DFT results

Compound, Case, Theory, Remark, Result
the transition state of the gas-phase ligand exchange WBr5 + Si2H6 → WHBr4 + SiH3SiH2Br, doublet path, ωB97X-D3(BJ), -, bond-forming Si···Br distance 2.50 Å; BO_Mayer(Si–Br) of the forming bond 0.62
the gas-phase dissociative ionization e⁻ + ZnMe(OH) → Zn(OH)⁺ + CH3 + 2 e⁻, -, r2SCAN-D4//ωB97X-D3(BJ), not checked against measurements, thermodynamic threshold energy at 0 K 11.89 eV